N2H4 adsorbed on Mo(110) precovered with 1.7 PhEt per nm², 1.75 nm² cell, PhEt: ethylbenzene; RPBE//rev-vdW-DF2 (remark: the same calculation in rev-vdW-DF2 missed its lab check on clean surfaces; the search may have missed a lower arrangement of the layer; the clean surface's cell may differ in width); change in adsorption energy relative to the clean surface (positive = weaker binding): 0.65 eV
O adsorbed on the Ru(0001) surface with 1.3 preadsorbed EtCp ligands per nm², 1.59 nm² surface supercell; RPBE//rev-vdW-DF2 (remark: the same calculation in rev-vdW-DF2 missed its lab check on clean surfaces; the clean surface's cell may differ in width); change in adsorption energy relative to the clean surface (positive = weaker binding): -0.01 eV